DFT results

PBE with harmonic transition-state theory and trapping gives deuterium in palladium containing 1000 ppm vacancies at 180 °C and −1 GPa (remark: positive pressure is hydrostatic tension) a log10 of the apparent D in m²/s of -9.706.